First-principles data

Task: estimate the PBEsol result for a neutral Cs-on-Rb antisite in monoclinic cesium rubidium indium iodide (Cs2RbInI4) (#10) (32-atom cell, μi = μi(pure element)).
Answer: defect formation enthalpy ΔHf -0.06 eV

Q: What does SevenNet-0 (machine-learned potential) give for the neutral Si vacancy (next to 3 Al and 6 Y) in trigonal yttrium aluminum silicide (YAlSi) (#157) (27-atom cell, μi = μi(pure element))?
A: The defect formation enthalpy ΔHf is 1.20 eV.

Q: What does r²SCAN give for the neutral Cr vacancy in monoclinic calcium chromium tantalum oxide (Ca2CrTaO6) (#12) (40-atom cell, μi = μi(pure element)) (remark: not the ground state; doubtful)?
A: The defect formation enthalpy ΔHf is 8.87 eV.

Task: estimate the r²SCAN result for a neutral Ga-on-As antisite (site 4 of 4) in monoclinic gallium aluminum arsenide (Ga3AlAs4) (#4) (64-atom cell, μi = μi(pure element)).
Answer: defect formation enthalpy ΔHf 1.55 eV

Task: estimate the HSE06 result for a neutral Fe vacancy (next to 4 Fe and 6 Ga) in ScFe5Ga7 (Cm) (26-atom cell, from the pure elements) (remark: doubtful: it includes the strain energy of another functional's geometry).
Answer: defect formation enthalpy ΔHf 1.60 eV

Q: What does LDA give for the neutral Mg vacancy in monoclinic BaMg4In8 intermetallic (#12) (26-atom cell, μi = μi(pure element)) (remark: doubtful: it includes the strain energy of another functional's geometry)?
A: The defect formation enthalpy ΔHf is 0.82 eV.

Q: What does PBEsol give for the neutral Sn vacancy (site 2 of 3) in orthorhombic tin germanide (Sn3Ge5) (#25) (supercell size: 32 atoms, chemical potential limit: Sn-rich)?
A: The defect formation enthalpy ΔHf is 1.38 eV.

Task: estimate the SevenNet-l3i5 (machine-learned potential) result for the neutral Au vacancy (next to 8 Au and 6 Mg) in monoclinic Mg2Au4Sn intermetallic (#12) (42-atom cell, μi = μi(pure element)).
Answer: defect formation enthalpy ΔHf 0.54 eV

Q: What does AM05 give for the neutral Ag vacancy (site 2 of 7) in orthorhombic MgAg14Al intermetallic (#38) (32-atom cell, μi = μi(pure element)) (remark: doubtful: it includes the strain energy of another functional's geometry)?
A: The defect formation enthalpy ΔHf is 1.13 eV.

Q: What does MACE-MPA-0 (machine-learned potential) give for the neutral Sr vacancy (next to 3 Ba and 5 Sr) in trigonal Ba2Sr7 intermetallic (#164) (supercell size: 36 atoms, chemical potential limit: Ba-rich)?
A: The defect formation enthalpy ΔHf is 0.74 eV.

Task: estimate the PBEsol result for the neutral Ta vacancy in hexagonal tantalum iron boride (TaFeB4) (#191) (24-atom cell, μi = μi(pure element)).
Answer: defect formation enthalpy ΔHf 3.37 eV

Task: estimate the MS0 result for a neutral W-on-Mo antisite in tetragonal WMoAl2 intermetallic (#99) (32-atom cell, μi = μi(pure element)) (remark: doubtful: it includes the strain energy of another functional's geometry).
Answer: defect formation enthalpy ΔHf 0.27 eV

Q: What does r²SCAN give for the neutral P vacancy (site 1 of 6) in monoclinic In3Al4P6As (#8) (42-atom cell, μi = μi(pure element)) (remark: doubtful)?
A: The defect formation enthalpy ΔHf is 3.63 eV.

Q: What does HSE06 give for a neutral Ga-on-Al antisite (site 1 of 2) in triclinic indium gallium aluminum antimonide (InGa5Al2Sb8) (#1) (32-atom cell, μi = μi(pure element)) (remark: doubtful: it includes the strain energy of another functional's geometry)?
A: The defect formation enthalpy ΔHf is 0.09 eV.

Q: What does HSE06 give for a neutral N interstitial in Rh4Cu5 (I4/mmm) (27-atom cell, Rh-rich) (remark: doubtful: it includes the strain energy of another functional's geometry)?
A: The defect formation enthalpy ΔHf is 1.06 eV.

Q: What does PBEsol give for the neutral Al vacancy (4-fold site) in hexagonal ScNi2Al3 intermetallic (#194) (48-atom cell, μi = μi(pure element))?
A: The defect formation enthalpy ΔHf is 1.81 eV.

Q: What does HSE06 give for a neutral Ga-on-Se antisite (next to 1 Ga and 3 In) in rhombohedral indium gallium selenide (In3Ga3Se8) (#166) (28-atom cell, μi = μi(pure element)) (remark: doubtful: it includes the strain energy of another functional's geometry)?
A: The defect formation enthalpy ΔHf is 1.44 eV.

Task: estimate the HSE06 result for the neutral C vacancy in triclinic Sc6C2PSe3 (#2) (36-atom cell, μi = μi(pure element)) (remark: doubtful: it includes the strain energy of another functional's geometry).
Answer: defect formation enthalpy ΔHf 2.01 eV

Q: What does PBEsol give for the neutral Ag vacancy (next to 2 Ag, 4 Al and 6 Zn) in monoclinic Ag3Zn4Al2 intermetallic (#12) (36-atom cell, μi = μi(pure element))?
A: The defect formation enthalpy ΔHf is 0.71 eV.

Q: What does r2SCAN+rVV10 give for the neutral S vacancy (site 2 of 5) in monoclinic cadmium zinc sulfide (CdZn4S5) (#8) (30-atom cell, μi = μi(pure element))?
A: The defect formation enthalpy ΔHf is 3.70 eV.

Task: estimate the r²SCAN result for a neutral Ru-on-Al antisite in orthorhombic ZrRuAl intermetallic (#63) (36-atom cell, μi = μi(pure element)).
Answer: defect formation enthalpy ΔHf 1.74 eV

Task: estimate the vdW-DF2 result for a neutral Y vacancy in Y2Ni3Cu (P63/mmc) (36-atom cell, from the pure elements) (remark: doubtful: it includes the strain energy of another functional's geometry).
Answer: defect formation enthalpy ΔHf -0.76 eV

Task: estimate the SevenNet-0 (machine-learned potential) result for the neutral O vacancy in trigonal KRuTeO6 (#149) (27-atom cell, μi = μi(pure element)) (remark: not the ground state).
Answer: defect formation enthalpy ΔHf 1.72 eV

Q: What does r²SCAN give for a neutral Pb-on-Te antisite (site 2 of 2) in orthorhombic Pb4SeTe3 (#65) (32-atom cell, μi = μi(pure element))?
A: The defect formation enthalpy ΔHf is 2.38 eV.

Q: What does r²SCAN give for a neutral Co-on-N antisite in K2NaCoN6O12 (Fm-3) (44-atom cell, from the pure elements)?
A: The defect formation enthalpy ΔHf is 1.07 eV.

Q: What does PBEsol give for a neutral Ge-on-Se antisite (next to 3 In and 1 Sn) in SnGeIn4Se8 (R3m) (28-atom cell, from the pure elements)?
A: The defect formation enthalpy ΔHf is 1.10 eV.

Q: What does PBEsol give for a neutral Cu-on-Ni antisite (site 3 of 3) in monoclinic Ni3Au2CuSn2 intermetallic (#6) (32-atom cell, μi = μi(pure element))?
A: The defect formation enthalpy ΔHf is 0.17 eV.

Q: What does LDA give for the neutral As vacancy (3-fold site) in rhombohedral As3Se2 (#166) (supercell size: 35 atoms, chemical potential limit: As-rich) (remark: doubtful: it relaxed to a cell whose proportions differ from the given one's by over 8%)?
A: The defect formation enthalpy ΔHf is 1.00 eV.

Q: What does r2SCAN+D3(BJ)-ATM give for the neutral Cd vacancy (site 2 of 5) in trigonal MgCd5STe5 (#156) (36-atom cell, μi = μi(pure element))?
A: The defect formation enthalpy ΔHf is 2.74 eV.

Q: What does PBEsol give for the neutral S self-interstitial in orthorhombic lanthanum nickel sulfide (La2NiS) (#63) (32-atom cell, μi = μi(pure element)) (remark: doubtful: it relaxed to a cell whose proportions differ from the given one's by over 8%)?
A: The defect formation enthalpy ΔHf is -2.73 eV.

Task: estimate the LDA result for a neutral H interstitial in tetragonal SrPtGa6 intermetallic (#123) (32-atom cell, μi = μi(pure element)) (remark: doubtful: it includes the strain energy of another functional's geometry).
Answer: defect formation enthalpy ΔHf 0.16 eV

Q: What does r²SCAN give for a neutral Al-on-Cu antisite (site 1 of 2) in monoclinic CaCu6Al6 intermetallic (#12) (26-atom cell, μi = μi(pure element))?
A: The defect formation enthalpy ΔHf is -0.01 eV.